{"compound": "Y5GeTe4", "space_group": "I4/m", "system": "(001) surface, 6.0 Å film", "method": "DFT-HSE06", "remark": "doubtful: it includes the strain energy of another functional's geometry", "surface formation energy [J/m^2]": 0.44}
{"compound": "MgCd₂ZnO₄(010) surface", "space_group": "C2/m", "system": "slab thickness = 4.7 Å", "method": "r2SCAN+rVV10", "remark": "doubtful: it includes the strain energy of another functional's geometry", "surface formation energy [J/m^2]": 1.94}
{"compound": "WPt₅(100) surface", "space_group": "Cmmm", "system": "slab thickness = 3.9 Å", "method": "DFT-r2SCAN", "surface formation energy [J/m^2]": 2.16}
{"compound": "Mg₃Ag₃Zn₂(100) surface", "space_group": "Immm", "system": "slab thickness = 6.7 Å", "method": "HSEsol", "remark": "doubtful: it includes the strain energy of another functional's geometry", "surface formation energy [J/m^2]": 1.09}
{"compound": "Pd₈AgZn₂(001) surface", "space_group": "Immm", "system": "slab thickness = 11.9 Å", "method": "DFT-HSE06", "remark": "doubtful: it includes the strain energy of another functional's geometry", "surface formation energy [J/m^2]": 1.45}
{"compound": "LuScO₂(112̄0) surface", "space_group": "R3̄m", "system": "slab thickness = 3.5 Å", "method": "MS-B86bl", "remark": "doubtful: it includes the strain energy of another functional's geometry", "surface formation energy [J/m^2]": 0.94}
{"compound": "Y₅Ru₄Ga(101) surface", "space_group": "P4/mmm", "system": "slab thickness = 13.3 Å", "method": "r2SCAN+SOC", "remark": "doubtful: it includes the strain energy of another functional's geometry", "surface formation energy [J/m^2]": 1.78}
{"compound": "La₄Pd₂Ag₅(001) surface", "space_group": "P2/m", "system": "slab thickness = 8.9 Å", "method": "DFT-r2SCAN", "surface formation energy [J/m^2]": 1.05}
{"compound": "RbK₂I₃(100) surface", "space_group": "Immm", "system": "slab thickness = 10.0 Å", "method": "DFT-PBEsol", "surface formation energy [J/m^2]": 0.18}
{"compound": "AuAg6Zn2", "space_group": "C2/m", "system": "(110) surface, 11.4 Å film", "method": "DFT (LDA)", "remark": "doubtful: it includes the strain energy of another functional's geometry", "surface formation energy [J/m^2]": 1.56}
{"compound": "MnFe₃Co(010) surface", "space_group": "Imm2", "system": "slab thickness = 3.5 Å", "method": "DFT-HSE06", "remark": "doubtful: it includes the strain energy of another functional's geometry", "surface formation energy [J/m^2]": 1.02}
{"compound": "La₄AgAl(110) surface", "space_group": "P4/mmm", "system": "slab thickness = 5.4 Å", "method": "DFT-HSE06", "remark": "doubtful: it includes the strain energy of another functional's geometry", "surface formation energy [J/m^2]": 0.70}